DFT results

r2SCAN+rVV10 run on NpAg₃Cl₈ (R-3m, #166) finished: largest sphere-integrated spin magnetisation = 2.83 Bohr magnetons
r2SCAN+U run on WTa₃Ba₂O₁₂ (R-3m, #166) finished: largest sphere-integrated spin magnetisation = 0.46 Bohr magnetons
DFT-r2SCAN run on Fe₅WTi₂B₂ (P4/mbm, #127) finished: Vzz at the Ti nucleus = 0.90 ×10²¹ V/m², Ti quadrupolar asymmetry parameter ηQ = 0.62, size of the Ti NMR quadrupolar coupling CQ = 5.40 MHz, highest Ti NQR frequency = 1.11 MHz, Vzz at the W nucleus = -10.6 ×10²¹ V/m², W quadrupolar asymmetry parameter ηQ = 0.00
DFT-HSE06 run on CoLa₄O₈ (Cmmm, #65) finished: maximum absolute local magnetic moment on Co (atomic-sphere integration) = 0.93 Bohr magnetons
DFT-r2SCAN run on CuPd₆Y (P4/mmm, #123) finished: G = 43.4 GPa, elastic modulus (E) = 119 GPa, Poisson ratio = 0.37, calculated density = 10.4 g/cm3, bulk modulus −V(∂P/∂V) = 153 GPa, universal anisotropy factor AU = 1.8
DFT-r2SCAN run on In₂La₆Sb (P-62m, #189) finished: total magnetic moment per atom = 0.56 Bohr magnetons per atom
r2SCAN+rVV10 run on ReHgO₄ (P2₁/c, #14) finished: in-plane electron effective mass = 2.6 m0, electron density-of-states effective mass = 4.7 m0, effective density of states in the conduction band at 300 K = 2.6e+20 per cm³, energy separation between the two lowest conduction bands = 0.00 eV, hole effective mass = 3.2 m0, effective mass of holes within the layers = 2.8 m0
r2SCAN+rVV10 run on Fr2LiEuAt6 (Fm-3m) finished: V/N = 46.8 Å^3/atom
DFT-r2SCAN run on PtSr₂Ge₃ (Fmmm, #69) finished: Re εr at 633 nm wavelength = 5.6, ε″(633 nm) = 12
DFT-r2SCAN run on Ca₆PN₂ (C2/m, #12) finished: density of electronic states at εF = 0.038 per eV per atom
r2SCAN+U shifted to the HSE06 gap run on WCaNa₂F₈ (Pmmm, #47) finished: optical absorption edge at 1 μm⁻¹ (direct transitions only) = 4.92 eV, calculated E_onset − Eg = 1.63 eV, optical absorption edge at 10 μm⁻¹ (direct transitions only) = 6.43 eV, linear absorption coefficient (direct transitions, 589 nm) = 0.00 per μm, ideal PCE at 0.5 μm absorber thickness (direct transitions only) = 0.0 %
DFT-r2SCAN run on La6RuRh (R-3) finished: 5d-projected local density of states at the Fermi level per eV per lanthanum atom = 0.95, 4f-projected local density of states at the Fermi level per eV per lanthanum atom = 0.086, 4d-projected local density of states at the Fermi level per eV per ruthenium atom = 0.22, 4d-projected local density of states at the Fermi level per eV per rhodium atom = 0.15
r2SCAN+rVV10 run on Mg₂SiSe₄ (I-42m, #121) finished: bulk elastic modulus = 34 GPa
DFT-r2SCAN run on Ga₃NiCa (I4mm, #107) finished: elastic constant C11 = 132 GPa, elastic constant C12 = 27.0 GPa, elastic constant C13 = 68.8 GPa, elastic constant C33 = 124 GPa, elastic constant C44 = 36.6 GPa, elastic constant C66 = 32.0 GPa
DFT-r2SCAN run on InCuAg₂ (I-4m2, #119) finished: color coordinate L* = 85, CIE a* = 3, yellowness (b*) = 5, C* = 6
DFT-r2SCAN run on ZrRhSr₂O₆ (Fm-3m, #225) finished: color coordinate L* = 46, CIE a* = -2, yellowness (b*) = -1, C* = 2